DFT (r2SCAN) run on calcium cobalt niobium oxide (Ca₂CoNbO₆) (P2₁/c) finished: formation energy per atom = -2.76 eV per atom